Computed values

Calculations on a sheet of NbWSe4 (Cm) (2 layers) with vdW-DF-cx yield a work function of 5.6 eV.

With PBE, we obtain for SrAl<sub>2</sub>Si<sub>2</sub>(11-20) (#164) (6.3 Å film) a work function of 3.8 eV.

Calculations on WN(10-10) (#186) (10.0 Å film) with PBEsol yield a work function of 4.9 eV. Experimentally, WN (phase not stated) has a work function of 5 eV (capacitor top electrode material).

Calculations on the (010) surface of PtPdGeSi (P21/m) (7.2 Å film) with RPBE yield a work function of 4.5 eV.

Calculations on the (100) surface of CuH2 (P42/mnm) (8.3 Å film) with LDA yield a work function of 5.5 eV.

Calculations on a two-dimensional crystal of 3R-MoSSe (#160) (4 layers) with PBE+D3(BJ) (remark: doubtful) yield a work function of 5.7 eV.

Calculations on a film, in (0001) orientation, of FeCo<sub>2</sub> (about 12 Å thick ({111} on the underlying cubic axes), with Pd for the outermost Co) with PBEsol yield a work function of 5.0 eV.

Calculations on the (001) surface of C49 TiSi2 (Cmcm) (8.9 Å film) with LDA yield a work function of 4.7 eV. Experimentally, TiSi2 (Fddd) has a work function of 3.95 eV.

With AM05, we obtain for WMo(001) (#11) (20.7 Å film) a work function of 3.7 eV.

Calculations on Ni<sub>2</sub>GeSi(010) (#11) (3.4 Å film) with PBE yield a work function of 4.6 eV.

With HSEsol, we obtain for a two-dimensional crystal of CuNi<sub>2</sub>I<sub>6</sub> (#12) (1 layer) (remark: not the ground state; doubtful: this k-mesh is coarse for a metal) a work function of 6.0 eV.

Calculations on a film, in (10-10) orientation, of AuZnGa (about 12 Å thick (on the ordered crystal's own axes), with Cu for the outermost Au) with vdW-DF2 yield a work function of 4.4 eV.

Calculations on TiPd<sub>2</sub>Zn(110) (#123) (6.8 Å film) with PBE yield a work function of 4.1 eV.

Calculations on a sheet of MoPtS3Se (Pm) (3 layers) with optB88-vdW (remark: doubtful) yield a work function of 5.6 eV.

With LDA, we obtain for FeB-type ZrGe(010) (7.9 Å film) a work function of 3.8 eV.

With PBE, we obtain for the (110) surface of MgSc2Al (Fm-3m) (7.3 Å film) a work function of 4.0 eV.

With PBE, we obtain for PtGa(001) (#198) (9.9 Å film) a work function of 4.6 eV.

With PBE, we obtain for the (010) surface of GdScSi2 (Amm2) (12.5 Å film) a work function of 3.6 eV.

Calculations on Cr<sub>2</sub>In(110) (#139) (4.3 Å film) with LDA yield a work function of 4.9 eV.

With r²SCAN, we obtain for a (001) film of WMo2 (about 13 Å thick ({110} on the underlying cubic axes), with Ru for the outermost Mo) a work function of 4.5 eV.

With LDA, we obtain for a sheet of W2ReS5Se (remark: doubtful) a work function of 4.3 eV.

With MS2, we obtain for the (110) surface of NbRu2Al (P4/mmm) (8.7 Å film) a work function of 4.6 eV.

With PBE, we obtain for Ta<sub>3</sub>Nb(010) (#65) (9.4 Å film) a work function of 4.7 eV.

With r²SCAN, we obtain for the (010) surface of TiMoCo (Ima2) (5.8 Å film) a work function of 3.6 eV.